Simulation summary

ωB97X-D3(BJ) predicts that the transition state of the gas-phase reaction Si(CH3)2(N(CH3)2)2 + B(OH)(OSiH3)2 → Si(CH3)2(N(CH3)2)(OB(OSiH3)2) + HN(CH3)2 (singlet path; second reactant: a molecular model of boron's hydroxyl; surface modeled: silica) has a bond-breaking Si···N distance of 1.90 Å, a bond order (Mayer) of the Si–N bond undergoing cleavage of 0.72, a bond-breaking H···O distance of 1.88 Å, a bond order (Mayer) of the H–O bond undergoing cleavage of 0.03, a forming Si–O bond length of 2.54 Å and a Mayer bond order (MBO) of the Si–O bond being formed of 0.16.

RPBE//rev-vdW-DF2 predicts that MoO(C2H5)F3 adsorbed on Mo(110) (remark: the same calculation in rev-vdW-DF2 missed its lab check; some starts fell apart, so it may be short-lived) has a ΔE$_{f}$ (vs. Mo(s), CH$_{4}$(g), HF(g), H$_{2}$O(g), H$_{2}$(g)) of -1.04 eV.

r2SCAN+rVV10 predicts that the reaction Ru(chd)(CO)3 → Ru(chd)(CO)2* + CO (Ru(chd)(CO)3 = tricarbonyl(1,3-cyclohexadiene)ruthenium) on amorphous Al$_{2}$O$_{3}$ with 7.2×10¹⁴ OH/cm² (1.11 nm² cell) (remark: not checked against measurements; one patch of a glass that a learned potential made; other bonds change too; the slab has a lower form) has a ΔE$_{r}$ for forming the adsorbed products from the non-interacting reactants of 0.03 eV, a reaction energy including product desorption, relative to the separated reactants of 0.31 eV and a gaseous product desorption energy of 0.28 eV.

RPBE gives model 2 of the a-HfO$_{2}$/a-SiO$_{2}$ interface with a nearby oxygen vacancy (1.2 Å into the amorphous SiO2 from interface 1, total charge 0, reaction: Si-Si + a free H atom → Si• + H-Si, or a bridge of H) (remark: one path at one site in one model; not checked against measurements) an energy of the initial state relative to the neutral site alone and a free H atom of 0.10 eV, an energy of the transition state relative to the neutral site alone and a free H atom of 0.25 eV and an energy of the final state relative to the neutral site alone and a free H atom of -0.41 eV.

scalar-relativistic Hartree-Fock gives a pair of neutral Pt and Hg atoms in vacuum (lowest electronic state found, relative to the separate atoms) (remark: not checked against measurements; lacks spin-orbit coupling, which matters here) an energy relative to the separated atoms at R = 2 Å of 5.192 eV, an energy relative to the separated atoms at R = 2.2 Å of 1.911 eV and an energy relative to the separated atoms at R = 2.4 Å of 0.526 eV.

DFT (r2SCAN) predicts that ZrO$_{2}$:Sb (Pca2₁, 6.25% cation-site substitution, 1.56% of O sites vacant for charge balance) (stress-free, one quasi-random Zr30Sb2O63 cell, single domain, axis 1 the long one and 3 along the polarization as counted from fluorite) (remark: not checked against measurements) has a C11 of 325 GPa, a C22 of 348 GPa, a C33 of 348 GPa, a C23 of 115 GPa, a C13 of 97 GPa and a C12 of 127 GPa.

BEEF-vdW on rescaled rev-vdW-DF2 geometries predicts that P substituting for one Si atom at a depth of 0.4 Å in Si-terminated NbSi$_{2}$(10-12) (remark: the same calculation in rev-vdW-DF2 missed its lab check on pure metals) has a ΔE for host + PH$_{3}$(g) → host with P in place of one Si + 3/2 H$_{2}$(g) + Si(s) of -1.06 eV and an E$_{segr}$ from a like site at 4.1 Å depth to this site (negative if exothermic) of -0.72 eV.

LAK + Landauer transport predicts that Mg at the Σ11 (113)[1-10] symmetric tilt grain boundary in fcc Ir (substituting for Ir, 8.16 solute atoms per nm²) (remark: the same calculation in r2SCAN missed its lab check on pure metals' clean boundaries; may not be converged) has a Δγ$_{GB}$ (specific resistance change from the clean GB) of 0.679 fΩ m², an ASR (area-specific resistance) of 0.977 fΩ m², an average reflection probability R of 66.2 % and an area-normalized Landauer conductance of 0.6776 ×10¹⁵ S/m².